DFT results

Within GGA-PBE, Ni₃Co₃Fe₂ [P4̄m2] is found to have a net spin moment of 1.51 Bohr magnetons per atom.